Calculated properties

Cd2Zn4STe5 (space group #8); DFT (r2SCAN); electron effective mass m* 0.12 mₑ
BeHg4Se3S2 (space group Imm2); hybrid DFT (HSE06); calculated energy band gap 0.37 eV
Ti4RhPd (space group #123), neutral missing Rh atom (v(Rh)), relative to the pure elements, supercell of 54 atoms; vdW-DF2 (remark: doubtful: it includes the strain energy of another functional's geometry); ΔEf 2.12 eV
chalcopyrite cadmium tin arsenide (space group #122); r2SCAN0 (remark: doubtful); calculated maximum bandgap in the neighbourhood of the Fermi energy 0.895 eV; calculated HOMO-LUMO energy gap ΔEHL 0.895 eV [measured: band gap 0.26 eV (chalcopyrite, 0 K)]
Ta2CrRu (space group #225), neutral missing Cr atom (v(Cr)), supercell size: 32 atoms; DFT-PBEsol; density of states N(E) averaged over approximately EF ± 0.4 eV 0.434 states/eV per atom
Ta2Pd9Ni (space group P4/mmm); DFT (r2SCAN); density of states N(E) averaged over approximately EF ± 0.4 eV 0.353 states/eV per atom; spin polarisation of the electronic states near the Fermi level -36.07 %; highest spin magnetic moment among all atomic sites 1.174 Bohr magnetons
WMoAl10 (space group #149), Cd-on-Al substitution (Cd(Al)) (site 1 of 5), substitution level 1/30; DFT (r2SCAN); a-axis lattice constant 4.894 Å; c lattice constant 8.840 Å; average distance from the impurity site to the 12 nearest atoms 2.827 Å; relative variation of the volume per atom 1.260 %
HfCoAl2 (space group P4/mmm), Ta substituting for Hf, 1 in 8; HSE12s; density of states N(E) averaged over approximately EF ± 0.4 eV 0.349 states/eV per atom; spin polarisation of the electronic states near the Fermi level -15.16 %; highest spin magnetic moment among all atomic sites 1.881 Bohr magnetons
Ba2AgO2F (space group #166); SevenNet-0+D3(BJ) (machine-learned potential); Hill shear modulus 9.00 GPa; Hill-averaged Young's modulus 25.32 GPa; C11 65.91 GPa; C12 49.56 GPa; C13 34.92 GPa; C33 49.19 GPa
(10-10) MgIn2 surface (space group #189), slab thickness = 14.5 Å; SG4 (remark: doubtful); density of states N(E) averaged over approximately EF ± 0.2 eV 0.520 states/eV per atom
(1 1 0) RuRhPt2Al4 surface (space group #99), slab thickness = 6.5 Å; hybrid DFT (HSE06); calculated energy band gap 0.00 eV
Zn3S2Se (space group #119); N12-SX; calculated maximum bandgap in the neighbourhood of the Fermi energy 3.083 eV; calculated HOMO-LUMO energy gap ΔEHL 3.083 eV
Zr3NbC2N2 (space group #187), neutral missing Zr atom (v(Zr)) (next to 3 C and 3 N), relative to the pure elements, supercell of 32 atoms; optB88-vdW (remark: doubtful: it includes the strain energy of another functional's geometry); ΔEf 5.58 eV
YZnNiGe2 (space group #119); DFT (r2SCAN); a-axis lattice constant 4.015 Å; c lattice constant 10.39 Å; calculated density 7.100 g/cc; average nearest-neighbor distance 2.561 Å; separation of the closest pair of atoms 2.428 Å
Hf3TaS4Se4 (space group #8), neutral missing Se atom (v(Se)) (site 4 of 4), relative to the pure elements, supercell of 24 atoms; HSE06+D3(BJ) (remark: doubtful: it includes the strain energy of another functional's geometry); ΔEf 4.28 eV
Al2SbBi (space group I-42d), (110) surface, 4.4 Å film; DFT (r2SCAN); specific surface energy 0.47 J/m2
BaGa3 (space group #194); DFT-PBEsol; heat of formation -0.41 eV per atom
(0 1 0) Si2CGe surface (space group #12), slab thickness = 7.0 Å; DFT-PBEsol; workfunction 4.83 eV
Li2ZnHfS4 (space group #111); RS-DDH; calculated energy band gap 3.72 eV
(10-10) Ca2Mg3Ag surface (space group #194), slab thickness = 10.5 Å; hybrid DFT (HSE06) (remark: doubtful: it includes the strain energy of another functional's geometry); specific surface energy 0.67 J/m2
(1 0 0) In2GaP2Sb surface (space group #119), slab thickness = 10.5 Å; DFT-PBEsol; specific surface energy 0.55 J/m2
Ni3AgSn2Bi (space group Cm), (010) surface, 4.2 Å film; DFT (r2SCAN); density of states N(E) averaged over approximately EF ± 0.2 eV 0.808 states/eV per atom
antiperovskite tetracobalt nitride, Fe-on-Co substitution (Fe(Co)) (12-fold site), substitution level 1/32; OFR2 (remark: doubtful: it includes the strain energy of another functional's geometry); substitution energy E_sub -0.50 eV
Pd5Au (space group #12); DFT (r2SCAN); volume 15.3 Å³/atom
CdZnTe2 (space group Pmc21), (010) surface, 7.7 Å film; HSE12s; calculated energy band gap 2.46 eV
wolframite-type scandium niobate; PBEsol+DMFT; maximum PM-phase persistent d-shell moment 0.068 Bohr magnetons; maximum short-time (τ = 0) d-shell moment 1.353 Bohr magnetons
(0 1 0) Mg2Pd3As2 surface (space group #12), slab thickness = 9.2 Å; DFT (r2SCAN); specific surface energy 1.08 J/m2
Y6CSe3S2 (space group C2/m), (100) surface, 9.5 Å film; DFT (LDA) (remark: doubtful: it includes the strain energy of another functional's geometry); specific surface energy 1.44 J/m2
bcc iron, Sb substitutional (Sb(Fe)), substitution level 1/32; AM05 (remark: doubtful: it includes the strain energy of another functional's geometry); substitution energy E_sub 0.26 eV
TiAuZn2 (space group F-43m), (110) surface, 4.4 Å film; DFT (LDA); density of states N(E) averaged over approximately EF ± 0.2 eV 0.955 states/eV per atom
SrZnBiF (space group #129), Ge-on-Bi substitution (Ge(Bi)), substitution level 1/8; DFT-PBEsol; substitution energy E_sub -0.15 eV
Nb3WMo4 (space group #123); BEEF-vdW (remark: doubtful: it includes the strain energy of another functional's geometry); heat of formation -0.11 eV per atom